Relaxed structures from a DFT study of the reaction O-H* + SiH2(NMe2)2 → O-SiH2(NMe2)* + HNMe2 (first ligand exchange) on hydroxylated α-Al2O3(0001), with 15.3 bridging OH per nm²

They can include metastable forms, forms that only their symmetry keeps from distorting, and reference structures, such as a clean host or a free molecule. Many lattices were held, and may come from another functional. Learned potentials proposed many of the starting structures, and made any amorphous part.

A free molecule (4 C, 14 H, 2 N and 1 Si atoms), relaxed in r2SCAN+rVV10:
21
pbc="F F F"
Si -0.666 0.192 -0.863
H -1.813 -0.659 -1.292
H -0.559 1.349 -1.799
C 0.657 -2.156 -1.567
N 0.651 -0.902 -0.845
C 1.966 -0.492 -0.396
H -0.358 -2.432 -1.859
H 1.272 -2.106 -2.479
H 1.065 -2.962 -0.942
H 2.661 -0.34 -1.236
H 1.896 0.442 0.167
H 2.406 -1.252 0.264
C -0.854 0.149 1.887
N -0.798 0.936 0.672
C -1.162 2.323 0.868
H -1.868 0.123 2.315
H -0.541 -0.879 1.685
H -0.183 0.562 2.652
H -1.078 2.873 -0.072
H -0.499 2.798 1.604
H -2.194 2.432 1.235

A slab (49 Al, 4 C, 35 H, 2 N, 84 O and 1 Si atoms), relaxed in r2SCAN+rVV10 with the first 35 atoms held:
175
Lattice="12.5758 0 0 -6.2879 10.891 0 0 0 25" pbc="T T F"
Al 0.001 0 6
Al 8.085 1.556 6
Al 3.594 3.112 6
Al -0.897 4.668 6
Al 7.187 6.224 6
Al 2.696 7.78 6
Al -1.796 9.335 6
O 11.002 0.59 6.137
O 1.299 1.069 6.137
O 3.871 1.453 6.137
O 6.511 2.146 6.137
O 9.383 2.625 6.137
O -0.621 3.009 6.137
O 2.019 3.702 6.137
O 4.892 4.181 6.137
O 7.464 4.565 6.137
O -2.472 5.258 6.137
O 0.401 5.737 6.137
O 2.972 6.121 6.137
O 5.612 6.814 6.137
O -4.091 7.293 6.137
O -1.519 7.677 6.137
O 1.121 8.369 6.137
O 3.994 8.848 6.137
O 6.565 9.233 6.137
O -3.37 9.925 6.137
O -0.498 10.404 6.137
O 2.074 10.789 6.137
Al 5.391 1.038 7.002
Al 0.899 2.594 7.002
Al 8.984 4.149 7.002
Al 4.492 5.705 7.002
Al 0.001 7.261 7.002
Al -4.491 8.817 7.002
Al 3.594 10.373 7.002
Al 2.695 0.517 7.28
Al 10.78 2.073 7.28
Al 6.291 3.631 7.277
Al 1.797 5.188 7.276
Al -2.695 6.743 7.277
Al 5.391 8.299 7.281
Al 0.9 9.855 7.278
O 4.276 0.068 8.278
O 6.788 0.558 8.275
O 9.6 0.93 8.276
O -0.213 1.622 8.28
O 2.296 2.12 8.281
O 5.11 2.49 8.278
O 7.87 3.176 8.278
O 10.38 3.669 8.274
O 0.619 4.044 8.28
O 3.379 4.732 8.275
O 5.888 5.224 8.277
O 8.699 5.598 8.276
O -1.118 6.291 8.272
O 1.398 6.783 8.273
O 4.207 7.153 8.278
O 6.971 7.846 8.277
O -3.094 8.339 8.276
O -0.285 8.712 8.276
O 2.48 9.401 8.278
O 4.992 9.892 8.279
O -4.774 10.268 8.278
Al 3.6 3.113 9.136
Al -0.903 4.667 9.143
Al 7.188 6.223 9.148
Al 8.09 1.551 9.151
Al 2.694 7.779 9.151
Al -1.8 9.335 9.151
Al -6.285 10.889 9.156
Al 5.392 1.032 9.606
Al 0.899 2.592 9.611
Al 8.978 4.147 9.608
Al 4.495 5.711 9.602
Al -0.009 7.274 9.596
Al -4.495 8.817 9.611
Al 3.595 10.367 9.612
O 3.862 1.671 10.448
O 0.192 5.635 10.434
O 8.364 0.119 10.459
O 11.189 0.476 10.465
O 1.116 0.964 10.466
O 6.699 2.03 10.458
O 9.2 2.518 10.462
O -0.619 3.234 10.458
O 2.22 3.613 10.479
O 4.694 4.081 10.476
O 7.459 4.786 10.458
O -2.29 5.14 10.463
O 2.965 6.319 10.455
O 5.804 6.704 10.455
O 8.302 7.184 10.459
O -1.522 7.901 10.458
O 1.31 8.252 10.456
O 3.807 8.729 10.464
O 6.566 9.457 10.466
O -3.185 9.811 10.466
O -0.682 10.295 10.46
Al 1.748 5.208 11.321
Al 2.695 0.506 11.404
Al 10.783 2.07 11.387
Al 6.299 3.619 11.385
Al -2.693 6.737 11.384
Al 5.396 8.296 11.407
Al 0.905 9.849 11.384
Al 12.556 0.017 11.729
Al 8.066 1.575 11.721
Al 3.593 3.084 11.687
Al -0.921 4.682 11.716
Al 7.17 6.243 11.711
Al 2.683 7.794 11.726
Al -1.814 9.354 11.719
O 5.127 2.633 12.539
O 0.652 4.231 12.535
O 1.555 6.64 12.547
O 4.222 7.339 12.533
O 6.943 0.437 12.6
O 9.607 1.104 12.566
O -0.417 1.547 12.622
O 2.433 2.017 12.567
H 0.341 2.159 12.629
O 7.66 3.101 12.617
O -2.03 3.552 12.612
H 8.407 3.724 12.649
O 6.008 5.122 12.566
H 4.129 5.175 12.586
O 8.704 5.759 12.56
O -1.316 6.206 12.615
H -0.571 6.834 12.626
O 6.771 7.758 12.625
O -2.939 8.216 12.602
O -0.273 8.871 12.562
O 2.265 9.313 12.621
O 5.135 9.785 12.597
O -4.766 10.438 12.574
O -2.222 10.87 12.621
H 4.806 0.611 12.668
H 7.525 8.373 12.656
H 3.032 9.913 12.656
O 3.317 4.634 12.771
H 7.331 0.159 13.434
H -1.628 3.263 13.436
H 0.821 4.518 13.442
H -2.55 7.933 13.434
H 9.77 1.362 13.474
H 2.667 1.912 13.496
H 5.227 2.925 13.454
H 6.265 4.861 13.456
H 8.861 6.008 13.471
H 1.751 6.38 13.456
H 4.35 7.14 13.466
H -0.106 9.141 13.466
H 5.449 9.475 13.451
H -4.582 10.685 13.482
H 1.853 5.123 14.621
H 4.721 4.086 14.65
Si 3.292 4.603 14.677
H 0.985 1.903 15.198
H 3.221 8.191 15.222
H 3.384 1.068 15.347
N 3.842 6.159 15.31
H 5.656 7.272 15.287
N 2.733 3.093 15.385
H 0.705 3.635 15.448
H 1.922 7.011 15.455
H 4.652 2.276 15.629
H 5.826 5.533 15.59
C 1.354 2.8 15.722
C 2.958 7.241 15.713
C 3.609 2.03 15.841
C 5.194 6.403 15.783
H 1.235 2.624 16.802
H 3.002 7.404 16.8
H 3.51 1.865 16.924
H 5.207 6.596 16.866

A slab (49 Al, 4 C, 35 H, 2 N, 84 O and 1 Si atoms), relaxed in r2SCAN+rVV10 with the first 35 atoms held:
175
Lattice="12.5758 0 0 -6.2879 10.891 0 0 0 25" pbc="T T F"
Al 0.001 0 6
Al 8.085 1.556 6
Al 3.594 3.112 6
Al -0.897 4.668 6
Al 7.187 6.224 6
Al 2.696 7.78 6
Al -1.796 9.335 6
O 11.002 0.59 6.137
O 1.299 1.069 6.137
O 3.871 1.453 6.137
O 6.511 2.146 6.137
O 9.383 2.625 6.137
O -0.621 3.009 6.137
O 2.019 3.702 6.137
O 4.892 4.181 6.137
O 7.464 4.565 6.137
O -2.472 5.258 6.137
O 0.401 5.737 6.137
O 2.972 6.121 6.137
O 5.612 6.814 6.137
O -4.091 7.293 6.137
O -1.519 7.677 6.137
O 1.121 8.369 6.137
O 3.994 8.848 6.137
O 6.565 9.233 6.137
O -3.37 9.925 6.137
O -0.498 10.404 6.137
O 2.074 10.789 6.137
Al 5.391 1.038 7.002
Al 0.899 2.594 7.002
Al 8.984 4.149 7.002
Al 4.492 5.705 7.002
Al 0.001 7.261 7.002
Al -4.491 8.817 7.002
Al 3.594 10.373 7.002
Al 2.696 0.519 7.28
Al 10.78 2.075 7.279
Al 6.289 3.63 7.277
Al 1.798 5.186 7.279
Al -2.694 6.743 7.277
Al 5.39 8.3 7.279
Al 0.899 9.855 7.278
O 4.277 0.067 8.277
O 6.788 0.56 8.274
O 9.599 0.931 8.276
O -0.215 1.623 8.277
O 2.296 2.119 8.282
O 5.108 2.49 8.276
O 7.869 3.178 8.277
O 10.38 3.671 8.273
O 0.619 4.042 8.278
O 3.377 4.731 8.278
O 5.886 5.225 8.276
O 8.699 5.599 8.272
O -1.114 6.29 8.274
O 1.399 6.781 8.276
O 4.206 7.152 8.279
O 6.971 7.846 8.276
O -3.092 8.34 8.273
O -0.281 8.71 8.274
O 2.48 9.401 8.276
O 4.992 9.894 8.276
O -4.773 10.268 8.275
Al 8.086 1.553 9.15
Al -0.897 4.666 9.145
Al 7.186 6.222 9.142
Al 2.694 7.779 9.148
Al -1.791 9.334 9.146
Al 0.003 0.002 9.152
Al 3.598 3.11 9.152
Al 5.389 1.038 9.608
Al 0.897 2.596 9.613
Al 8.978 4.149 9.603
Al 4.485 5.704 9.603
Al 0.002 7.259 9.605
Al -4.49 8.821 9.603
Al 3.591 10.372 9.606
O 8.362 0.12 10.459
O 11.186 0.473 10.465
O 1.109 0.962 10.459
O 3.867 1.681 10.454
O 6.696 2.036 10.46
O 9.194 2.519 10.458
O -0.628 3.23 10.456
O 2.207 3.603 10.488
O 4.691 4.082 10.47
O 7.46 4.792 10.452
O -2.293 5.147 10.456
O 0.204 5.624 10.451
O 2.966 6.318 10.473
O 5.799 6.705 10.457
O 8.306 7.188 10.451
O -1.515 7.903 10.455
O 1.313 8.255 10.456
O 3.806 8.736 10.456
O 6.567 9.459 10.455
O -3.181 9.814 10.458
O -0.677 10.298 10.459
Al 2.697 0.515 11.382
Al 10.777 2.069 11.381
Al 6.284 3.634 11.38
Al 1.773 5.176 11.403
Al -2.686 6.748 11.375
Al 5.4 8.306 11.378
Al 0.912 9.846 11.384
Al 12.552 0.014 11.725
Al 8.059 1.582 11.718
Al 3.577 3.135 11.723
Al -0.94 4.686 11.706
Al 7.192 6.252 11.702
Al 2.69 7.78 11.711
Al -1.81 9.362 11.711
H 4.474 6.381 12.473
O 6.951 0.434 12.605
O 9.6 1.101 12.562
O -0.428 1.539 12.623
O 2.431 1.986 12.568
H 0.326 2.157 12.64
O 5.12 2.651 12.552
O 7.65 3.11 12.616
O 10.519 3.551 12.599
H 8.403 3.727 12.647
O 0.583 4.218 12.571
O 6.021 5.149 12.556
O 8.718 5.766 12.554
O -1.323 6.215 12.613
O 1.529 6.665 12.553
H -0.566 6.829 12.619
O 4.244 7.325 12.572
O 6.784 7.768 12.61
O -2.937 8.226 12.595
H 7.534 8.389 12.634
O -0.273 8.882 12.568
O 2.289 9.295 12.625
O 5.126 9.764 12.588
O -4.769 10.426 12.56
O -2.219 10.875 12.62
H 4.806 0.619 12.657
H 3.049 9.905 12.652
O 3.158 4.599 12.759
H 7.355 0.163 13.433
H -1.645 3.273 13.423
H 6.269 4.864 13.438
H -2.54 7.937 13.421
H 5.457 9.412 13.419
H 9.772 1.366 13.466
H 2.741 1.769 13.451
H 5.251 2.953 13.457
H 0.715 4.526 13.474
H 8.882 6.016 13.463
H 1.678 6.409 13.47
H -0.138 9.196 13.463
H -4.584 10.669 13.468
H 4.114 6.962 14.241
Si 3.213 4.595 14.432
H 4.669 4.229 14.626
H 1.867 5.286 14.675
H 0.931 2.083 15.102
N 3.916 6.47 15.141
H 2.054 7.456 15.235
H 3.358 1.193 15.27
H 5.934 5.899 15.291
N 2.703 3.223 15.398
H 0.687 3.789 15.522
H 4.621 2.395 15.589
C 1.321 2.918 15.708
C 3.579 2.14 15.796
C 5.174 6.391 15.895
C 2.919 7.267 15.87
H 5.534 7.391 16.157
H 3.34 8.233 16.168
H 1.206 2.642 16.766
H 5.021 5.811 16.809
H 2.592 6.725 16.761
H 3.487 1.929 16.871

A slab (49 Al, 4 C, 35 H, 2 N, 84 O and 1 Si atoms), relaxed in r2SCAN+rVV10 with the first 35 atoms held:
175
Lattice="12.5758 0 0 -6.2879 10.891 0 0 0 25" pbc="T T F"
Al 0.001 0 6
Al 8.085 1.556 6
Al 3.594 3.112 6
Al -0.897 4.668 6
Al 7.187 6.224 6
Al 2.696 7.78 6
Al -1.796 9.335 6
O 11.002 0.59 6.137
O 1.299 1.069 6.137
O 3.871 1.453 6.137
O 6.511 2.146 6.137
O 9.383 2.625 6.137
O -0.621 3.009 6.137
O 2.019 3.702 6.137
O 4.892 4.181 6.137
O 7.464 4.565 6.137
O -2.472 5.258 6.137
O 0.401 5.737 6.137
O 2.972 6.121 6.137
O 5.612 6.814 6.137
O -4.091 7.293 6.137
O -1.519 7.677 6.137
O 1.121 8.369 6.137
O 3.994 8.848 6.137
O 6.565 9.233 6.137
O -3.37 9.925 6.137
O -0.498 10.404 6.137
O 2.074 10.789 6.137
Al 5.391 1.038 7.002
Al 0.899 2.594 7.002
Al 8.984 4.149 7.002
Al 4.492 5.705 7.002
Al 0.001 7.261 7.002
Al -4.491 8.817 7.002
Al 3.594 10.373 7.002
Al 2.696 0.519 7.28
Al 10.78 2.075 7.279
Al 6.289 3.63 7.277
Al 1.798 5.186 7.278
Al -2.694 6.743 7.276
Al 5.39 8.3 7.278
Al 0.899 9.855 7.278
O 4.277 0.067 8.279
O 6.788 0.559 8.276
O 9.599 0.932 8.278
O -0.216 1.622 8.279
O 2.295 2.118 8.283
O 5.108 2.49 8.278
O 7.869 3.178 8.278
O 10.38 3.671 8.275
O 0.618 4.042 8.279
O 3.377 4.731 8.279
O 5.887 5.225 8.276
O 8.699 5.6 8.273
O -1.114 6.29 8.275
O 1.399 6.781 8.276
O 4.206 7.152 8.279
O 6.971 7.847 8.276
O -3.091 8.34 8.275
O -0.281 8.711 8.275
O 2.48 9.402 8.276
O 4.992 9.894 8.276
O -4.773 10.268 8.277
Al -0.897 4.666 9.146
Al 7.186 6.222 9.142
Al 2.694 7.78 9.148
Al -1.791 9.335 9.148
Al 0.002 0.001 9.152
Al 8.086 1.553 9.151
Al 3.597 3.11 9.154
Al 5.388 1.038 9.609
Al 0.897 2.596 9.614
Al 8.978 4.149 9.603
Al 4.485 5.704 9.603
Al 0.001 7.259 9.605
Al -4.489 8.822 9.603
Al 3.591 10.372 9.607
O 8.363 0.121 10.461
O 11.185 0.474 10.467
O 1.109 0.963 10.463
O 3.867 1.68 10.457
O 6.695 2.035 10.463
O 9.194 2.52 10.461
O -0.628 3.229 10.458
O 2.207 3.602 10.489
O 4.691 4.082 10.472
O 7.461 4.792 10.453
O -2.293 5.147 10.458
O 0.203 5.624 10.452
O 2.965 6.318 10.472
O 5.799 6.705 10.457
O 8.306 7.189 10.453
O -1.514 7.903 10.458
O 1.312 8.255 10.456
O 3.806 8.736 10.455
O 6.568 9.459 10.456
O -3.181 9.814 10.462
O -0.678 10.299 10.462
Al 2.697 0.516 11.387
Al 10.776 2.068 11.382
Al 6.284 3.634 11.381
Al 1.772 5.176 11.402
Al -2.686 6.748 11.375
Al 5.401 8.305 11.378
Al 0.912 9.845 11.384
Al 12.551 0.015 11.727
Al 8.058 1.582 11.72
Al 3.577 3.136 11.726
Al -0.94 4.685 11.708
Al 7.192 6.252 11.702
Al 2.69 7.78 11.71
Al -1.81 9.362 11.713
H 4.474 6.381 12.474
O 6.956 0.431 12.613
O 9.599 1.103 12.567
O -0.428 1.538 12.627
O 2.433 1.987 12.576
H 0.327 2.155 12.642
O 5.12 2.651 12.555
O 7.651 3.11 12.619
O 10.522 3.55 12.605
H 8.404 3.726 12.647
O 0.584 4.218 12.571
O 6.024 5.149 12.559
O 8.718 5.767 12.557
O -1.322 6.215 12.615
O 1.528 6.665 12.55
H -0.566 6.83 12.616
O 4.243 7.325 12.571
O 6.784 7.769 12.609
O -2.934 8.225 12.6
H 7.534 8.39 12.631
O -0.272 8.883 12.572
O 2.291 9.295 12.625
O 5.126 9.763 12.588
H 3.051 9.903 12.65
O -4.769 10.427 12.563
O -2.219 10.875 12.623
H 4.807 0.619 12.659
O 3.158 4.6 12.758
H 7.381 0.15 13.428
H -1.632 3.266 13.421
H 6.293 4.859 13.434
H -2.526 7.931 13.42
H 5.458 9.411 13.418
H 9.765 1.388 13.466
H 2.753 1.765 13.455
H 5.252 2.957 13.458
H 0.719 4.526 13.473
H 8.882 6.032 13.462
H 1.671 6.41 13.469
H -0.135 9.209 13.462
H -4.589 10.672 13.471
H 4.1 6.968 14.244
Si 3.214 4.602 14.432
H 4.668 4.231 14.621
H 1.863 5.282 14.667
H 0.943 2.094 15.135
N 3.906 6.466 15.139
H 2.044 7.451 15.247
H 3.388 1.22 15.331
H 5.927 5.908 15.273
N 2.71 3.244 15.423
H 0.692 3.801 15.543
H 4.634 2.44 15.651
C 1.33 2.934 15.735
C 3.592 2.177 15.847
C 5.165 6.379 15.89
C 2.905 7.245 15.883
H 5.515 7.376 16.175
H 3.326 8.202 16.208
H 1.219 2.666 16.796
H 5.017 5.776 16.79
H 2.571 6.68 16.757
H 3.484 1.981 16.924

A slab (49 Al, 4 C, 35 H, 2 N, 84 O and 1 Si atoms), relaxed in r2SCAN+rVV10 with the first 35 atoms held:
175
Lattice="12.5758 0 0 -6.2879 10.891 0 0 0 25" pbc="T T F"
Al 0.001 0 6
Al 8.085 1.556 6
Al 3.594 3.112 6
Al -0.897 4.668 6
Al 7.187 6.224 6
Al 2.696 7.78 6
Al -1.796 9.335 6
O 11.002 0.59 6.137
O 1.299 1.069 6.137
O 3.871 1.453 6.137
O 6.511 2.146 6.137
O 9.383 2.625 6.137
O -0.621 3.009 6.137
O 2.019 3.702 6.137
O 4.892 4.181 6.137
O 7.464 4.565 6.137
O -2.472 5.258 6.137
O 0.401 5.737 6.137
O 2.972 6.121 6.137
O 5.612 6.814 6.137
O -4.091 7.293 6.137
O -1.519 7.677 6.137
O 1.121 8.369 6.137
O 3.994 8.848 6.137
O 6.565 9.233 6.137
O -3.37 9.925 6.137
O -0.498 10.404 6.137
O 2.074 10.789 6.137
Al 5.391 1.038 7.002
Al 0.899 2.594 7.002
Al 8.984 4.149 7.002
Al 4.492 5.705 7.002
Al 0.001 7.261 7.002
Al -4.491 8.817 7.002
Al 3.594 10.373 7.002
Al 2.696 0.519 7.28
Al 10.78 2.075 7.279
Al 6.289 3.63 7.277
Al 1.798 5.186 7.278
Al -2.694 6.743 7.277
Al 5.39 8.299 7.279
Al 0.899 9.855 7.278
O 4.277 0.067 8.278
O 6.788 0.559 8.276
O 9.599 0.931 8.277
O -0.216 1.622 8.278
O 2.295 2.118 8.282
O 5.108 2.489 8.278
O 7.869 3.178 8.278
O 10.38 3.671 8.274
O 0.618 4.042 8.279
O 3.377 4.731 8.278
O 5.887 5.225 8.276
O 8.699 5.6 8.273
O -1.114 6.29 8.275
O 1.399 6.78 8.276
O 4.206 7.152 8.279
O 6.971 7.846 8.277
O -3.092 8.34 8.275
O -0.281 8.711 8.275
O 2.48 9.402 8.276
O 4.992 9.894 8.277
O -4.773 10.268 8.277
Al -0.897 4.666 9.145
Al 7.186 6.222 9.142
Al 2.694 7.779 9.148
Al -1.791 9.334 9.148
Al 0.002 0.001 9.153
Al 8.086 1.553 9.151
Al 3.597 3.109 9.152
Al 5.389 1.038 9.609
Al 0.897 2.595 9.613
Al 8.978 4.149 9.604
Al 4.485 5.704 9.604
Al 0.001 7.259 9.605
Al -4.49 8.822 9.604
Al 3.591 10.371 9.607
O 8.362 0.12 10.461
O 11.186 0.473 10.466
O 1.109 0.962 10.462
O 3.868 1.68 10.456
O 6.695 2.035 10.463
O 9.194 2.519 10.46
O -0.629 3.229 10.457
O 2.207 3.601 10.486
O 4.691 4.081 10.471
O 7.461 4.792 10.453
O -2.293 5.147 10.457
O 0.203 5.623 10.45
O 2.965 6.318 10.472
O 5.798 6.705 10.458
O 8.306 7.188 10.453
O -1.514 7.903 10.457
O 1.312 8.255 10.455
O 3.806 8.736 10.456
O 6.567 9.458 10.456
O -3.181 9.814 10.461
O -0.678 10.299 10.462
Al 2.697 0.516 11.386
Al 10.777 2.068 11.382
Al 6.284 3.634 11.381
Al 1.773 5.174 11.4
Al -2.686 6.747 11.376
Al 5.4 8.305 11.38
Al 0.912 9.845 11.385
Al 12.552 0.015 11.727
Al 8.059 1.582 11.72
Al 3.577 3.135 11.723
Al -0.94 4.685 11.707
Al 7.192 6.252 11.702
Al 2.69 7.778 11.71
Al -1.81 9.361 11.713
H 4.48 6.386 12.496
O 1.525 6.665 12.55
O 6.955 0.432 12.612
O 9.6 1.103 12.566
O -0.428 1.539 12.626
O 2.433 1.987 12.572
H 0.326 2.156 12.64
O 5.119 2.653 12.556
O 7.65 3.11 12.618
O 10.521 3.551 12.603
H 8.403 3.726 12.647
O 0.583 4.215 12.567
O 6.024 5.149 12.559
O 8.718 5.766 12.556
O -1.322 6.214 12.615
H -0.566 6.829 12.614
O 4.24 7.329 12.58
O 6.785 7.769 12.609
O -2.935 8.225 12.599
H 7.535 8.39 12.63
O -0.273 8.882 12.571
O 2.289 9.293 12.626
O 5.127 9.765 12.588
O -4.769 10.427 12.562
O -2.219 10.875 12.623
H 4.806 0.618 12.658
H 3.05 9.902 12.652
O 3.155 4.601 12.751
H 7.376 0.155 13.431
H -1.635 3.268 13.421
H 6.285 4.856 13.436
H -2.531 7.933 13.421
H 5.456 9.413 13.419
H 9.768 1.383 13.466
H 2.749 1.768 13.453
H 5.252 2.958 13.459
H 0.727 4.518 13.47
H 8.883 6.026 13.463
H 1.657 6.41 13.47
H -0.135 9.206 13.462
H -4.585 10.667 13.471
H 3.956 7.011 14.259
Si 3.203 4.6 14.424
H 4.663 4.259 14.621
H 1.83 5.246 14.648
H 0.976 2.046 15.127
H 5.898 6.135 15.105
N 3.827 6.472 15.143
H 3.444 1.227 15.306
N 2.72 3.234 15.413
H 1.911 7.315 15.395
H 0.69 3.75 15.521
H 4.658 2.471 15.653
C 1.345 2.898 15.722
C 3.621 2.181 15.834
C 5.133 6.436 15.818
C 2.819 7.148 15.973
H 5.393 7.426 16.206
H 3.192 8.115 16.323
H 5.105 5.718 16.642
H 1.238 2.635 16.785
H 2.572 6.521 16.835
H 3.505 1.973 16.908

A slab (49 Al, 4 C, 35 H, 2 N, 84 O and 1 Si atoms), relaxed in r2SCAN+rVV10 with the first 35 atoms held:
175
Lattice="12.5758 0 0 -6.2879 10.891 0 0 0 25" pbc="T T F"
Al 0.001 0 6
Al 8.085 1.556 6
Al 3.594 3.112 6
Al -0.897 4.668 6
Al 7.187 6.224 6
Al 2.696 7.78 6
Al -1.796 9.335 6
O 11.002 0.59 6.137
O 1.299 1.069 6.137
O 3.871 1.453 6.137
O 6.511 2.146 6.137
O 9.383 2.625 6.137
O -0.621 3.009 6.137
O 2.019 3.702 6.137
O 4.892 4.181 6.137
O 7.464 4.565 6.137
O -2.472 5.258 6.137
O 0.401 5.737 6.137
O 2.972 6.121 6.137
O 5.612 6.814 6.137
O -4.091 7.293 6.137
O -1.519 7.677 6.137
O 1.121 8.369 6.137
O 3.994 8.848 6.137
O 6.565 9.233 6.137
O -3.37 9.925 6.137
O -0.498 10.404 6.137
O 2.074 10.789 6.137
Al 5.391 1.038 7.002
Al 0.899 2.594 7.002
Al 8.984 4.149 7.002
Al 4.492 5.705 7.002
Al 0.001 7.261 7.002
Al -4.491 8.817 7.002
Al 3.594 10.373 7.002
Al 2.695 0.519 7.279
Al 10.781 2.074 7.279
Al 6.289 3.631 7.277
Al 1.798 5.187 7.28
Al -2.694 6.742 7.277
Al 5.389 8.299 7.28
Al 0.9 9.854 7.277
O 4.278 0.067 8.275
O 6.789 0.56 8.274
O 9.6 0.932 8.276
O -0.215 1.623 8.279
O 2.295 2.119 8.282
O 5.109 2.49 8.277
O 7.87 3.179 8.277
O 10.382 3.672 8.276
O 0.619 4.042 8.281
O 3.376 4.73 8.281
O 5.886 5.223 8.278
O 8.698 5.599 8.274
O -1.113 6.29 8.278
O 1.399 6.781 8.278
O 4.204 7.151 8.281
O 6.97 7.846 8.276
O -3.092 8.338 8.273
O -0.282 8.711 8.273
O 2.479 9.403 8.275
O 4.992 9.894 8.275
O -4.773 10.267 8.277
Al 8.089 1.554 9.147
Al 3.596 3.11 9.148
Al -0.895 4.667 9.147
Al 7.183 6.222 9.145
Al -1.792 9.333 9.14
Al 0.001 0 9.154
Al 2.693 7.781 9.153
Al 5.393 1.041 9.603
Al 0.897 2.596 9.614
Al 8.979 4.15 9.603
Al 4.482 5.705 9.614
Al 0.006 7.257 9.607
Al -4.497 8.818 9.604
Al 3.594 10.369 9.607
O 3.865 1.673 10.444
O 8.363 0.124 10.458
O 11.186 0.476 10.465
O 1.109 0.962 10.461
O 6.702 2.038 10.456
O 9.198 2.522 10.461
O -0.625 3.23 10.462
O 2.202 3.599 10.497
O 4.692 4.075 10.476
O 7.463 4.792 10.457
O -2.293 5.147 10.459
O 0.205 5.624 10.461
O 2.96 6.313 10.478
O 5.8 6.701 10.459
O 8.308 7.187 10.451
O -1.51 7.902 10.46
O 1.309 8.26 10.454
O 3.804 8.735 10.452
O 6.563 9.458 10.457
O -3.181 9.809 10.455
O -0.677 10.302 10.458
Al 2.692 0.506 11.373
Al 10.78 2.067 11.384
Al 6.291 3.642 11.38
Al 1.773 5.18 11.427
Al -2.69 6.744 11.379
Al 5.39 8.299 11.399
Al 0.914 9.847 11.37
Al 12.552 0.01 11.729
Al 8.064 1.586 11.712
Al 3.58 3.11 11.709
Al -0.941 4.683 11.705
Al 7.184 6.258 11.706
Al 2.706 7.765 11.718
Al -1.811 9.352 11.698
O 5.136 2.642 12.52
O 6.959 0.442 12.621
H 4.824 0.605 12.608
O 9.6 1.104 12.565
O -0.425 1.538 12.628
O 2.451 1.967 12.577
O 7.652 3.107 12.623
O 10.52 3.551 12.603
O 0.575 4.226 12.602
O 6.028 5.145 12.58
O 8.714 5.769 12.56
O -1.319 6.214 12.617
O 1.555 6.658 12.567
H -0.558 6.821 12.61
O 4.241 7.384 12.599
O 6.79 7.776 12.603
O -2.931 8.225 12.599
H 7.534 8.401 12.626
O -0.277 8.911 12.597
O 2.291 9.312 12.605
O 5.119 9.78 12.585
H 3.068 9.903 12.628
O -4.764 10.423 12.556
O -2.209 10.871 12.616
H 0.329 2.154 12.65
H 8.406 3.723 12.658
O 3.156 4.563 12.737
H 4.5 6.453 12.677
H 7.427 0.154 13.411
H 2.851 1.708 13.412
H 5.394 2.698 13.439
H -1.638 3.273 13.423
H 6.359 4.894 13.447
H -2.521 7.939 13.421
H -0.244 9.377 13.436
H 5.392 9.405 13.427
H 9.776 1.37 13.468
H 0.649 4.628 13.473
H 8.864 6.051 13.463
H 1.602 6.761 13.545
H -4.597 10.673 13.465
Si 3.195 4.607 14.366
H 1.665 8.551 14.354
H 4.282 5.51 14.807
H 1.869 5.054 14.871
H -0.451 7.682 15.065
N 1.634 7.816 15.063
H 1.443 2.586 15.239
N 3.473 3.132 15.217
H 5.06 1.725 15.295
H 3.691 8.01 15.321
H 2.565 1.225 15.407
H 5.541 3.436 15.438
C 2.394 2.281 15.68
C 4.768 2.708 15.704
C 0.371 7.804 15.777
C 2.788 7.957 15.935
H 0.191 8.713 16.379
H 0.346 6.948 16.459
H 2.868 7.08 16.586
H 2.737 8.85 16.581
H 2.299 2.312 16.776
H 4.775 2.614 16.8
